crystal & symmetry & system & method & remark & result \\
\hline
Cs₂H₆Si & Fm-3m & point defect Ga_Si, sublattice concentration 1/8 & GGA-PBEsol & - & total magnetization of the cell 1 Bohr magnetons; highest spin magnetic moment among all atomic sites 0.101 Bohr magnetons \\
zirconium palladium antimonide (Zr₃Pd₄Sb₄) & P1 & point defect V_Zr× (11-fold site), supercell of 33 atoms & r²SCAN & - & average outward displacement of the defect's nearest neighbors -0.007 Å; largest displacement of a host atom 0.132 Å \\
calcium gold silicide (Ca₄Au₅Si₃) & Cm & point defect Ge_Si (site 3 of 3), sublattice concentration 1/9 & HSE & - & D(E) averaged from about 0.4 eV below to about 0.4 eV above E_F 0.252 states/eV per atom \\
Lu4PdPt3Si4 & C2 & - & GGA-PBEsol & doubtful: it relaxed to a cell whose proportions differ from the given one's by over 8% & formation enthalpy -1.07 eV atom⁻¹ \\